Calculated properties

Formula, Case, Functional, Remark, Result
F in a subsurface interstitial site below the mixed Ru–Si terminated (110) face of RuSi in the CsCl structure, "1.4 F atoms/nm², most stable site 2.15 to 4.3 Å deep", rev-vdW-DF2, -, vibrational frequency of F in the fixed host (lowest of three modes) 273 cm⁻¹; vibrational frequency of F in the fixed host (middle of three modes) 292 cm⁻¹; vibrational frequency of F in the fixed host (highest of three modes) 628 cm⁻¹
TS for F penetration into the Co/Si-terminated CoSi2(110) surface, "the most weakly bound atom of an adsorbed layer of 9.9 F atoms/nm² (8 per cell), with the others left on the surface, between its most stable site up to 2.15 Å deep and that 2.15 to 4.3 Å deep", rev-vdW-DF2, "the layer reconstructs the surface, and other reconstructions may be lower", vibrational frequency of F in the fixed host (lower of two modes across the path) 234 cm⁻¹; vibrational frequency of F in the fixed host (higher of two modes across the path) 459 cm⁻¹
interstitial F in the Cu(110) subsurface, "1.8 F atoms/nm², most stable site 2.15 to 4.3 Å deep", rev-vdW-DF2, "a whole plane shifted sideways, so it may depend on the slab's size; metastable, as a structure with a displaced host atom lies lower", vibrational frequency of F in the fixed host (lowest of three modes) 182 cm⁻¹; vibrational frequency of F in the fixed host (middle of three modes) 192 cm⁻¹; vibrational frequency of F in the fixed host (highest of three modes) 243 cm⁻¹
interstitial F in the Ru(10-10) subsurface, "the most weakly bound atom of an adsorbed layer of 10.1 F atoms/nm² (7 per cell), with the others left on the surface, most stable site 2.15 to 4.3 Å deep", rev-vdW-DF2, -, vibrational frequency of F in the fixed host (lowest of three modes) 273 cm⁻¹; vibrational frequency of F in the fixed host (middle of three modes) 424 cm⁻¹; vibrational frequency of F in the fixed host (highest of three modes) 540 cm⁻¹
TS for F penetration into the Al/Co-terminated CoAl(110) surface, "the most weakly bound atom of an adsorbed layer of 10.3 F atoms/nm² (7 per cell), with the others left on the surface, between its most stable site on the surface and that 2.15 to 4.3 Å deep", rev-vdW-DF2, the saddle leads to a state with another adatom moved, vibrational frequency of F in the fixed host (lower of two modes across the path) 311 cm⁻¹; vibrational frequency of F in the fixed host (higher of two modes across the path) 587 cm⁻¹